{"compound": "monoclinic CdSbTe3", "space_group": "C2/m, No. 12", "method": "PBE+D3(BJ)", "average nearest-neighbor distance at the 4-coordinate Sb site [Å]": 2.779}
{"compound": "monoclinic In3Ga2AlSb6", "space_group": "Cm, No. 8", "method": "GGA-PBE", "average nearest-neighbor distance at the 4-coordinate Sb site [Å]": 2.784}